Calculated properties

Formula & Space group & Case & Method & Result \\
\hline
Ca$_3$PCl$_3$ & Pm-3m, no. 221 & same cell size and shape as Ca$_3$AsCl$_3$ & PBEsol & mean nearest-neighbour distance 2.843 Å; mean distance between the phosphorus site and the 6 closest atoms 2.843 Å \\
ScSbSTe$_2$ & - & ultrathin sheet & LDA & mean nearest-neighbour distance 2.757 Å; vertical distance between the top and bottom atoms 6.763 Å; unit-cell parameter a 3.995 Å; mean distance between the scandium site and the 6 closest atoms 2.867 Å \\
lanthanum niobium oxide LaNbO$_4$ & P2$_1$, no. 4 & same cell size and shape as YNbO$_4$ & PBE & mean nearest-neighbour distance 2.024 Å; mean distance between the lanthanum site and the 7 closest atoms 2.454 Å \\
Ti$_2$InN MAX phase & - & +3% [0001] uniaxial strain, lateral dimensions fixed & LDA & mean nearest-neighbour distance 2.301 Å; min. N–1NN distance 2.072 Å; maximum first-shell bond length around nitrogen 2.072 Å \\
IrNi2CuAl2 & P-4m2 & on the lattice of IrPt2CuAl2 & PBEsol & mean nearest-neighbour distance 2.538 Å; mean distance between the nickel site and the 10 closest atoms 2.774 Å \\
calcium iodide CaI$_2$ & - & ultrathin sheet, same cell size and shape as PbI$_2$ & PBEsol & mean nearest-neighbour distance 3.131 Å; vertical distance between the top and bottom atoms 3.426 Å; mean distance between the calcium site and the 6 closest atoms 3.131 Å \\
titanium tantalum niobium nitride TiTaNbN$_3$ & I4mm, no. 107 & same cell size and shape as TiTaNbC$_3$ & PBEsol & mean nearest-neighbour distance 2.157 Å; mean distance between the nitrogen site and the 6 closest atoms 2.202 Å \\
vacancy-ordered double perovskite Rb$_2$SnCl$_6$ & - & +3% [110] uniaxial strain, lateral dimensions fixed & PBEsol & mean nearest-neighbour distance 2.698 Å; min. Cl–1NN distance 2.445 Å; maximum first-shell bond length around chlorine 2.450 Å \\